Simulation summary

Crystal & Space group & Functional & Result \\
\hline
C16H11N5S2 & P-1, triclinic & r2SCAN & band gap E_g neglecting spin-orbit coupling (r2SCAN) 2.07 eV \\
CsMnSn2Cl8 & P-1, triclinic & r2SCAN+U+rVV10 & μ_Mn 3.75 μ_B \\